DFT results

CrPd3Pt12 [P4/mmm] by r2SCAN -> electrons per atom (filled shells, Cr 3d) 4.8, band centre from the Fermi level (filled shells, Cr 3d) -2.24 eV, electrons per atom (filled shells, Pd 4d) 9.2, band centre from the Fermi level (filled shells, Pd 4d) -2.81 eV, electrons per atom (filled shells, Pt 5d) 8.9, band centre from the Fermi level (filled shells, Pt 5d) -3.40 eV
monoclinic As$_{2}$BiLa$_{6}$Te$_{3}$ [C2/m, monoclinic] by r²SCAN+rVV10 -> states at the Fermi level per eV per atom of its element (La 5d) 0.63, states at the Fermi level per eV per atom of its element (La 4f) 0.097, states at the Fermi level per eV per atom of its element (Bi 6s) 0.003, states at the Fermi level per eV per atom of its element (Bi 6p) 0.099, states at the Fermi level per eV per atom of its element (As 4s) 0.002, states at the Fermi level per eV per atom of its element (As 4p) 0.047
tetragonal Ag$_{2}$Cs$_{3}$F$_{7}$ [I4/mmm, tetragonal] by HSE06 -> calculated band gap 0.00 eV
Sr8AlRh3O16 [I-42m] by r2SCAN -> mean Bader basin volume (Sr) 16.2 Å³, mean Bader basin volume (Al) 3.2 Å³, mean Bader basin volume (Rh) 10.3 Å³, mean Bader basin volume (O) 13.3 Å³
NaCm2F8 [C2/m] by r2SCAN -> site moments (Cm) 6.05 μB
rhombohedral Li$_{8}$O$_{6}$Pt [R$\bar{3}$, rhombohedral] by HSE06 -> calculated band gap 4.02 eV
orthorhombic Cd$_{2}$OSe [Cmc2$_{1}$, orthorhombic] by r2SCAN -> shear modulus 12.0 GPa, Young's modulus 34.1 GPa, Poisson ratio 0.42, density 6.53 g/cm³, hydrostatic bulk modulus 71.3 GPa, universal anisotropy index 5.7
Ba2RhPdZn6 [Fm-3m] by r2SCAN -> interband ε2 (3 eV) 12, interband ε2 (5 eV) 5.7
rhombohedral ordered BaTe$_{0.5}$Se$_{0.5}$ [R$\bar{3}$m, rhombohedral] by HSE06 -> calculated least direct gap 2.75 eV, calculated band gap with spin-orbit coupling 2.13 eV, calculated least direct gap with spin-orbit coupling 2.54 eV
orthorhombic Te$_{2}$ZnZr [Amm2, orthorhombic] by r2SCAN -> permittivity at 633 nm (ε1) 8.5, permittivity at 633 nm (ε2) 12
tetragonal Mg$_{2}$SrZn [P4/nmm, tetragonal] by r2SCAN -> states at the Fermi level 0.57 per eV per atom
cubic CaF$_{6}$Pb [Fm$\bar{3}$m, cubic] by r²SCAN shifted to the HSE06 gap -> refractive index at long wavelengths 1.40, electronic permittivity 1.96, refractive index at 589 nm 1.41, Abbe number 53, onset of direct absorption at 1 per μm 6.50 eV, calculated onset above band gap 0.51 eV
monoclinic Ag$_{3}$SSe [C2/m, monoclinic] by r2SCAN -> permittivity at 633 nm (ε1) 4.0, permittivity at 633 nm (ε2) 2.0
monoclinic FeTaTe$_{2}$ [P2$_{1}$/c, monoclinic] by r²SCAN+rVV10 -> volume 23.5 Å³ per atom
Ti2Mo [I4/mmm] by r2SCAN -> plasma frequency 4.52 eV, rms Fermi velocity 3.29 ×10⁵ m/s, resistivity times mean free path 8.41 ×10⁻¹⁶ Ω m², lowest plasma frequency 3.43 eV, highest plasma frequency 4.97 eV, resistivity times mean free path along best axis 6.95 ×10⁻¹⁶ Ω m²
rhombohedral Ag$_{7}$Sr$_{3}$Zn$_{2}$ [R$\bar{3}$m, rhombohedral] by r2SCAN -> absorption of a small sphere in water (400 to 700 nm) 37 μm²/μm³, absorption of a small sphere in water (700 to 1350 nm) 2.9 μm²/μm³